DFT results

1. sodium scandium hafnium sulfide (Na$_5$ScHf$_2$S$_8$) (space group C2/m, monoclinic): HSE06 (remark: the crystal is unstable) width of the voltage window against Na 0.89 V